Relaxed structures from a DFT study of B on Ga's site at the Ga core of the 90° Shockley partial in GaAs (F-43m)

They can include metastable forms and reference structures, such as a clean host or a free molecule. Learned potentials proposed many of the starting structures, and made any amorphous part.

The defect in the dipole's cell (As288BGa287, charge -2), relaxed in r2SCAN:
576
Lattice="19.6274 -19.6999 0.0151 21.968 19.6999 -0.0305 0 0 16.0337" pbc="T T T"
As 20.437 -16.824 0.011
Ga 22.729 -15.993 0.013
As 15.673 -13.536 0.01
As 22.622 -13.536 0.01
Ga 17.993 -12.712 0.013
Ga 24.904 -12.674 0.004
As 10.977 -10.251 0.019
As 17.966 -10.25 0.012
As 24.878 -10.232 0.005
Ga 20.287 -9.432 0.012
As 20.325 -6.973 0.015
As 27.204 -6.997 0.008
Ga 29.507 -6.199 0.026
Ga 8.593 -6.115 0.019
Ga 15.701 -6.137 0.008
Ga 22.646 -6.148 0.014
As 8.507 -3.657 0.022
As 15.831 -3.681 0.005
As 22.769 -3.69 0.017
As 29.559 -3.749 0.02
Ga 3.809 -2.86 0.015
Ga 18.193 -2.868 0.015
Ga 25.097 -2.866 0.018
As 18.533 -0.424 0.018
Ga 1.108 0.416 0.022
Ga 20.861 0.416 0.016
As 35.435 2.813 -0.011
As 21.133 2.868 0.009
As 14.361 3.013 -0.008
Ga 23.471 3.698 0.012
Ga 37.743 3.7 -0.016
Ga 16.642 3.758 0.005
As 30.595 6.113 0.01
As 16.71 6.189 0.007
As 23.58 6.158 0.006
Ga 19.003 6.995 0.002
Ga 25.913 6.971 0.01
Ga 32.935 6.955 -0.005
As 12.098 9.362 -0.006
As 19.022 9.441 0.001
As 25.945 9.436 0.001
Ga 14.41 10.151 0.006
Ga 21.319 10.267 -0.006
Ga 28.27 10.262 0.007
As 14.406 12.584 0.025
As 21.28 12.721 -0.013
As 28.245 12.728 -0.007
Ga 16.676 13.457 -0.023
Ga 23.582 13.547 -0.014
As 23.474 16.002 -0.024
As 3.449 -0.411 0.082
Ga 7.971 0.469 0.072
Ga 30.587 3.625 0.054
Ga 31.877 -3.032 0.158
Ga 13.875 0.639 0.283
As 32.404 -0.636 0.546
Ga 11.611 0.685 1.265
As 34.694 -0.616 1.744
As 10.841 3.042 1.658
As 12.24 -3.563 1.864
Ga 6.568 3.766 1.923
Ga 13.142 3.835 1.92
Ga 8.725 6.945 1.908
As 16.976 -16.822 2.01
Ga 19.281 -15.988 2.015
As 19.167 -13.533 2.014
As 26.046 -13.5 1.99
Ga 14.46 -12.75 2.016
Ga 21.473 -12.71 2.012
As 14.462 -10.263 2.011
As 21.441 -10.255 2.013
As 28.316 -10.307 1.971
Ga 30.602 -9.5 2.006
Ga 9.814 -9.39 2.03
Ga 16.796 -9.432 2.019
Ga 23.744 -9.422 2.012
As 30.595 -7.073 2.023
As 16.84 -6.963 2.026
As 23.778 -6.972 2.016
As 9.826 -6.895 2.018
Ga 26.088 -6.16 2.013
Ga 19.179 -6.15 2.022
Ga 12.175 -6.047 1.951
As 5.03 -3.658 2.025
As 19.311 -3.69 2.03
As 26.191 -3.706 2.021
Ga 35.088 -3.033 1.983
Ga 21.655 -2.856 2.023
Ga 28.507 -2.906 2.039
Ga 14.682 -2.805 1.986
As 28.787 -0.453 2.028
As 21.992 -0.41 2.015
Ga 17.484 0.409 2.039
Ga 24.372 0.412 1.997
Ga 39.274 0.421 1.974
As 4.298 2.883 1.971
As 17.703 2.867 2.01
As 24.637 2.867 2.006
Ga 34.13 3.552 1.994
Ga 20.01 3.697 2.016
Ga 27.017 3.652 2.024
As 27.088 6.131 2.007
As 34.095 6.065 1.99
As 13.265 6.245 2.003
As 20.124 6.153 2.007
Ga 29.436 6.939 2.033
Ga 15.572 6.986 2.01
Ga 22.435 6.985 2.009
As 15.575 9.416 2.02
As 22.471 9.445 2.002
As 29.46 9.431 2.009
Ga 17.863 10.245 2.002
Ga 24.786 10.274 2.002
As 17.825 12.69 1.998
As 24.762 12.737 1.994
Ga 20.11 13.526 1.99
Ga 27.08 13.578 2
As 20.003 15.977 1.976
Ga 22.28 16.817 1.977
As 21.964 19.274 1.983
Ga 32.902 -6.352 2.058
As 32.874 -3.956 2.144
Ga 7.349 -2.769 2.056
As 15.191 -0.394 2.067
Ga 4.66 0.431 2.061
As 31.688 2.773 2.082
As 7.049 -0.307 2.192
Ga 31.065 0.368 2.3
As 11.72 -0.305 3.604
Ga 9.849 3.811 3.842
Ga 11.175 -2.709 3.902
As 38.104 -0.428 3.926
Ga 35.687 0.363 3.879
As 14.218 2.878 3.925
As 9.843 6.237 3.941
As 20.465 -16.818 4.007
Ga 22.766 -15.989 4
As 15.666 -13.554 4.015
As 22.627 -13.538 4.012
Ga 17.988 -12.723 4.016
Ga 24.916 -12.705 4.009
As 10.978 -10.266 4.026
As 17.968 -10.261 4.017
As 24.879 -10.258 4.01
Ga 27.185 -9.472 3.985
Ga 13.298 -9.389 4.008
Ga 20.288 -9.438 4.017
As 20.332 -6.98 4.02
As 27.192 -7.026 4.009
As 13.32 -6.896 3.989
Ga 29.485 -6.223 4.025
Ga 15.676 -6.107 4.027
Ga 22.649 -6.144 4.019
Ga 8.67 -5.992 4.026
As 36.228 -3.756 4.017
As 22.779 -3.692 4.021
As 15.772 -3.639 4.038
As 8.693 -3.479 4.028
Ga 3.784 -2.871 4.016
Ga 25.105 -2.862 4.035
Ga 18.156 -2.849 4.027
As 3.453 -0.414 4.014
As 25.431 -0.42 4.029
Ga 1.133 0.423 3.993
Ga 14.023 0.406 4.045
Ga 20.856 0.415 4.034
As 28.15 2.819 4.049
As 35.391 2.823 3.985
As 21.144 2.868 4.014
As 7.573 3.003 3.987
Ga 16.532 3.681 3.986
Ga 23.484 3.694 4.014
Ga 37.722 3.679 3.976
As 16.671 6.134 4.011
As 23.593 6.16 4.007
Ga 32.933 6.933 4.005
Ga 12.132 7.025 4.004
Ga 18.973 6.959 4.008
Ga 25.927 6.983 4.006
As 12.127 9.45 4.01
As 19.004 9.413 4.002
As 25.967 9.457 4.001
Ga 14.437 10.202 4.034
Ga 21.303 10.25 4.003
Ga 28.299 10.301 4.007
As 21.268 12.707 3.995
As 28.305 12.789 3.997
Ga 16.679 13.498 4.006
Ga 23.569 13.535 3.994
As 23.457 15.99 3.983
Ga 18.846 16.825 3.973
As 29.506 -3.796 4.057
Ga 31.774 -2.988 4.117
As 32.279 -0.651 4.071
As 18.503 -0.406 4.084
Ga 27.802 0.351 4.141
Ga 30.559 3.588 4.106
As 30.593 6.087 4.058
As 14.418 12.625 4.059
Ga 8.065 0.614 4.299
Ga 10.299 0.617 5.341
Ga 39.266 0.412 5.935
As 10.919 2.946 5.867
As 16.963 -16.828 6.009
Ga 19.277 -15.998 6.011
As 19.162 -13.54 6.02
As 26.045 -13.494 6.027
Ga 14.486 -12.718 6.018
Ga 21.471 -12.719 6.019
As 21.439 -10.261 6.02
As 28.314 -10.252 6.003
As 14.474 -10.242 6.01
Ga 30.611 -9.457 6.025
Ga 9.812 -9.391 6.027
Ga 16.806 -9.428 6.019
Ga 23.743 -9.424 6.012
As 16.847 -6.965 6.017
As 23.775 -6.975 6.022
As 30.607 -7.03 6.035
As 9.822 -6.894 6.028
Ga 19.183 -6.153 6.021
Ga 26.087 -6.164 6.015
Ga 12.165 -6.035 6.005
As 4.999 -3.695 6.013
As 19.309 -3.698 6.019
As 26.192 -3.718 6.035
As 12.214 -3.541 5.998
Ga 21.649 -2.866 6.02
Ga 35.087 -2.909 6.014
Ga 7.303 -2.805 6.016
Ga 28.472 -2.807 6.04
As 29.077 -0.461 6.048
As 34.824 -0.461 5.98
As 21.965 -0.419 6.026
Ga 24.292 0.417 6.014
As 4.239 2.883 6.011
As 17.657 2.866 6.003
As 24.613 2.871 6.024
Ga 34.191 3.634 6.026
Ga 13.211 3.717 5.967
Ga 19.986 3.682 6.006
Ga 26.981 3.692 6.028
Ga 6.501 3.767 6.017
As 20.115 6.143 6.011
As 34.136 6.118 6.008
As 13.251 6.166 5.991
As 27.071 6.159 6.02
Ga 8.71 7.012 5.963
Ga 15.55 6.96 6.017
Ga 22.43 6.97 6.009
Ga 29.42 6.962 6.038
As 15.573 9.399 6.032
As 22.465 9.431 6.005
As 29.453 9.447 6.018
Ga 17.865 10.227 6.007
Ga 24.781 10.256 6.004
As 17.835 12.672 5.998
As 24.749 12.717 5.996
Ga 20.113 13.532 5.997
Ga 27.064 13.55 5.995
As 20.006 15.988 5.982
Ga 22.287 16.829 5.987
As 21.996 19.29 5.973
Ga 32.902 -6.258 6.074
As 32.871 -3.836 6.119
Ga 14.628 -2.771 6.06
As 6.748 -0.397 6.103
Ga 4.471 0.419 6.057
Ga 17.299 0.42 6.077
As 31.857 2.762 6.111
As 14.9 -0.32 6.2
Ga 32.395 0.32 6.267
As 10.201 -0.367 7.652
Ga 10.812 -2.757 7.918
Ga 27.736 0.353 7.872
Ga 35.968 0.388 7.904
Ga 9.867 3.779 7.927
As 20.434 -16.824 8.026
Ga 22.722 -15.992 8.026
As 15.676 -13.533 8.025
As 22.624 -13.535 8.025
Ga 17.997 -12.712 8.028
Ga 24.904 -12.669 8.017
As 10.971 -10.257 8.036
As 17.967 -10.251 8.027
As 24.879 -10.229 8.02
Ga 13.301 -9.41 8.014
Ga 20.289 -9.436 8.026
Ga 27.184 -9.428 8.008
As 20.322 -6.979 8.029
As 27.205 -6.987 8.023
As 13.341 -6.928 7.994
Ga 22.64 -6.152 8.026
Ga 29.506 -6.186 8.038
Ga 8.593 -6.106 8.035
Ga 15.693 -6.134 8.022
As 36.235 -3.794 7.993
As 15.817 -3.676 8.019
As 22.751 -3.699 8.032
As 29.55 -3.744 8.037
As 8.503 -3.648 8.037
Ga 3.812 -2.861 8.031
Ga 18.18 -2.866 8.025
Ga 25.071 -2.871 8.018
As 18.509 -0.421 8.025
As 25.375 -0.425 8.019
As 38.263 -0.435 7.988
Ga 1.123 0.418 8.043
Ga 20.834 0.418 8.013
As 28.129 2.816 8.017
As 35.446 2.821 8.014
As 7.626 2.885 7.998
As 21.112 2.869 8.022
As 14.334 3.004 8.012
Ga 16.62 3.747 8.02
Ga 23.456 3.696 8.02
Ga 37.754 3.708 7.999
As 30.587 6.077 8.034
As 9.841 6.211 7.962
As 16.704 6.182 8.021
As 23.576 6.156 8.019
Ga 32.921 6.943 8.006
Ga 12.137 6.992 7.992
Ga 18.998 6.989 8.016
Ga 25.908 6.974 8.024
As 12.132 9.421 8
As 19.021 9.436 8.015
As 25.943 9.438 8.016
Ga 14.43 10.214 8.034
Ga 21.318 10.263 8.009
Ga 28.27 10.261 8.022
As 21.281 12.718 8.002
As 28.245 12.729 8.008
Ga 16.689 13.47 8.001
Ga 23.582 13.545 8.002
As 23.477 16.001 7.992
Ga 18.853 16.799 7.995
As 3.462 -0.409 8.102
Ga 7.907 0.405 8.082
Ga 30.54 3.569 8.066
As 14.406 12.648 8.064
Ga 31.86 -3.028 8.188
Ga 13.867 0.623 8.302
As 32.374 -0.637 8.648
Ga 11.629 0.631 9.354
As 34.683 -0.61 9.728
As 12.228 -3.538 9.887
As 16.993 -16.815 10.027
Ga 19.298 -15.984 10.039
As 19.171 -13.531 10.031
As 26.044 -13.496 10.005
Ga 14.46 -12.749 10.028
Ga 21.476 -12.714 10.031
As 14.459 -10.262 10.024
As 21.441 -10.259 10.03
As 28.308 -10.256 10.009
Ga 30.617 -9.501 10.019
Ga 9.811 -9.386 10.043
Ga 16.794 -9.433 10.032
Ga 23.743 -9.428 10.03
As 30.606 -7.079 10.025
As 16.833 -6.964 10.039
As 23.769 -6.979 10.031
As 9.824 -6.888 10.036
Ga 19.171 -6.153 10.034
Ga 26.08 -6.178 10.032
Ga 12.169 -6.029 9.969
As 5.027 -3.662 10.044
As 19.292 -3.694 10.043
As 26.163 -3.723 10.027
Ga 35.099 -3.022 10.001
Ga 21.63 -2.861 10.033
Ga 28.469 -2.917 10.036
Ga 14.675 -2.8 10.007
As 28.704 -0.458 9.965
As 21.911 -0.41 10.039
Ga 24.252 0.424 10.005
Ga 39.308 0.432 9.997
As 4.241 2.877 10.018
As 10.947 2.947 9.951
As 17.679 2.868 10.038
As 24.609 2.871 10.025
Ga 34.139 3.56 10.008
Ga 19.992 3.693 10.035
Ga 26.992 3.67 10.024
Ga 6.489 3.767 9.972
Ga 13.192 3.826 9.997
As 20.12 6.15 10.023
As 27.075 6.142 10.028
As 34.09 6.068 10.004
As 13.265 6.244 10.019
Ga 29.43 6.935 10.043
Ga 8.703 7.016 9.962
Ga 15.571 6.984 10.025
Ga 22.431 6.982 10.023
As 15.582 9.417 10.032
As 22.469 9.443 10.017
As 29.458 9.43 10.025
Ga 17.871 10.24 10.021
Ga 24.784 10.273 10.018
As 17.836 12.685 10.014
As 24.761 12.735 10.011
Ga 20.119 13.523 10.009
Ga 27.079 13.576 10.016
As 20.016 15.975 9.995
Ga 22.292 16.818 9.998
As 21.988 19.276 10.012
Ga 32.894 -6.301 10.113
Ga 7.347 -2.781 10.087
As 15.191 -0.391 10.092
Ga 4.66 0.43 10.09
Ga 17.483 0.41 10.061
As 31.687 2.748 10.119
As 32.854 -3.877 10.214
As 7.043 -0.326 10.235
Ga 30.979 0.363 10.388
As 11.724 -0.306 11.701
As 38.091 -0.429 11.919
Ga 35.699 0.402 11.85
As 20.466 -16.819 12.046
As 15.671 -13.544 12.029
As 22.621 -13.543 12.037
Ga 17.993 -12.719 12.032
Ga 24.909 -12.716 12.027
As 10.975 -10.261 12.04
As 17.967 -10.259 12.032
As 24.866 -10.274 12.032
Ga 27.173 -9.506 12.038
Ga 13.298 -9.388 12.021
Ga 20.287 -9.44 12.032
As 27.163 -7.067 12.038
As 20.324 -6.983 12.034
As 13.319 -6.896 12.001
Ga 29.468 -6.335 12.032
Ga 22.639 -6.152 12.032
Ga 15.676 -6.107 12.043
Ga 8.671 -5.99 12.048
As 29.449 -3.923 12.023
As 36.237 -3.766 12.023
As 22.754 -3.698 12.033
Ga 3.79 -2.87 12.039
Ga 18.153 -2.851 12.048
Ga 25.073 -2.877 12.027
Ga 11.175 -2.71 11.951
As 3.462 -0.413 12.048
As 25.325 -0.423 12.023
Ga 1.144 0.425 12.024
Ga 27.638 0.387 11.959
As 35.413 2.85 11.994
As 14.218 2.879 12.014
As 21.136 2.87 12.033
As 7.563 3.015 12.006
Ga 16.533 3.677 12.042
Ga 23.472 3.703 12.028
Ga 37.748 3.694 11.988
Ga 9.843 3.817 12.021
As 16.675 6.129 12.027
As 9.846 6.241 11.96
As 23.588 6.167 12.026
Ga 32.931 6.94 12.018
Ga 12.137 7.023 12.023
Ga 18.976 6.956 12.026
Ga 25.921 6.992 12.025
As 12.128 9.446 12.028
As 19.009 9.409 12.022
As 25.966 9.464 12.02
Ga 14.44 10.19 12.044
Ga 21.307 10.248 12.022
Ga 28.298 10.305 12.021
As 21.275 12.704 12.014
As 28.306 12.793 12.014
Ga 16.688 13.486 12.021
Ga 23.574 13.535 12.013
As 23.464 15.989 12.004
Ga 18.852 16.818 11.985
Ga 22.766 -15.992 12.06
As 15.769 -3.64 12.056
As 8.694 -3.477 12.06
As 18.491 -0.407 12.114
Ga 14.038 0.405 12.083
Ga 20.833 0.419 12.072
As 28.133 2.823 12.051
Ga 30.563 3.595 12.121
As 30.588 6.09 12.074
As 14.427 12.614 12.073
Ga 31.667 -3.056 12.216
Ga 8.069 0.635 12.326
As 31.139 -0.65 12.712
Ga 10.287 0.68 13.415
As 28.867 -0.619 13.815
As 34.803 -0.482 13.894
Ga 39.243 0.414 13.947
As 16.959 -16.826 14.03
Ga 19.272 -15.999 14.038
As 19.158 -13.541 14.04
As 26.042 -13.497 14.046
Ga 14.5 -12.705 14.034
Ga 21.466 -12.721 14.041
As 21.429 -10.265 14.04
As 28.322 -10.313 14.047
As 14.479 -10.233 14.024
Ga 9.813 -9.392 14.045
Ga 16.811 -9.423 14.035
Ga 23.732 -9.439 14.034
As 16.851 -6.963 14.033
As 23.756 -6.991 14.038
As 9.825 -6.898 14.047
Ga 19.186 -6.151 14.039
Ga 26.066 -6.203 14.037
Ga 12.172 -6.05 14.026
As 26.129 -3.756 14.04
As 5.009 -3.685 14.035
As 19.314 -3.697 14.038
As 12.227 -3.563 14.023
Ga 28.432 -3.024 14.015
Ga 21.653 -2.864 14.043
Ga 35.076 -2.946 14.009
Ga 7.312 -2.782 14.049
Ga 24.295 0.431 14.047
As 17.682 2.862 14.036
As 24.609 2.88 14.038
Ga 13.154 3.728 14.04
Ga 20.002 3.685 14.033
Ga 26.973 3.691 14.03
Ga 34.227 3.678 14.039
As 20.119 6.146 14.033
As 34.149 6.148 14.02
As 13.256 6.17 14.011
As 27.071 6.158 14.034
Ga 8.73 6.933 14.018
Ga 15.557 6.951 14.03
Ga 22.432 6.975 14.03
As 15.576 9.384 14.04
As 22.469 9.435 14.026
As 29.452 9.454 14.032
Ga 17.866 10.222 14.025
Ga 24.784 10.262 14.025
As 17.839 12.667 14.015
As 24.755 12.723 14.017
Ga 20.116 13.53 14.013
Ga 27.07 13.558 14.013
As 20.008 15.987 13.997
Ga 22.288 16.828 14.004
As 21.977 19.287 13.984
Ga 30.607 -9.491 14.054
As 30.6 -7.064 14.059
Ga 32.9 -6.306 14.084
As 32.869 -3.877 14.139
Ga 14.636 -2.776 14.085
As 21.972 -0.417 14.055
Ga 4.484 0.423 14.088
Ga 17.309 0.417 14.112
As 31.901 2.813 14.129
As 4.29 2.886 14.061
Ga 6.566 3.772 14.072
Ga 29.416 6.974 14.051
As 6.768 -0.363 14.152
As 14.915 -0.326 14.233
As 10.809 3.042 14.157
Ga 32.56 0.417 14.365
As 10.213 -0.411 15.658
Ga 10.824 -2.792 15.938
Ga 35.903 0.361 15.898
B 9.857 3.793 15.948
Ga 13.31 -9.413 16.034
Ga 27.188 -9.443 16.027
As 13.351 -6.938 16.012
As 36.224 -3.799 16.001
As 25.501 -0.422 15.985
As 38.219 -0.441 15.983
Ga 27.9 0.41 15.985
As 28.181 2.856 16.01
As 7.898 2.995 16.008
As 9.841 5.932 15.975
Ga 12.092 6.915 16.012
Ga 18.844 16.795 16.002
